According to HSE, VMoF$_{6}$ (No. 148) (+0.75% axial strain in the [11-20] direction) has a net moment of 0.62 μB per atom. At the HSE level, MnAgGa (P63/mmc) (on the lattice of MnCuGa) shows a net moment of 1.34 μB per atom. According to r²SCAN, Ti$_{3}$Ir$_{2}$CoAl$_{3}$ (No. 189) has a net moment of 0.05 μB per atom. According to LDA, AgAu2CoIn2 (P-4m2, tetragonal) (remark: not the ground state) has a net moment of 0.24 μB per atom. According to LDA, TaCrSiC3 (P3m1) has a net moment of 0.28 μB per atom. At the AM05 level, ZrRuSn (No. 189) (using the ZrRuAl cell parameters) shows a net moment of 0.02 μB per atom. According to PBEsol+SOC, AlCrH6 (R-3, rhombohedral) has a net moment of 0.37 μB per atom. According to WC, MnAu$_{4}$ (No. 12) (remark: not the ground state) has a net moment of 0.00 μB per atom. In experiments on MnAu4 (Ni4Mo type, I4/m), the saturation moment per atom is 0.83 μB (extrapolated to 0 K). At the LDA level, NiPd$_{5}$ (No. 65) shows a net moment of 0.35 μB per atom. According to PBEsol+SOC, Y2CrN (R-3m) (+3% biaxial strain in the (0001) plane) has a net moment of 0.90 μB per atom. According to GGA-PBEsol, KRhF6 (R-3) (at 5 GPa) has a net moment of 0.25 μB per atom. According to r2SCAN0, Mg$_{3}$VO$_{4}$ (No. 13) (-2.4% biaxial strain parallel to (100)) has a net moment of 0.00 μB per atom. According to GGA-PBEsol, FeIrRhGe (F-43m) has a net moment of 0.88 μB per atom. At the r²SCAN level, CuGa$_{5}$O$_{8}$ (No. 216) shows a net moment of 0.01 μB per atom. At the HSE level, MgTaCo$_{2}$ (No. 123) shows a net moment of 0.51 μB per atom. At the HSE level, MnPt$_{5}$ (No. 65) shows a net moment of 0.99 μB per atom.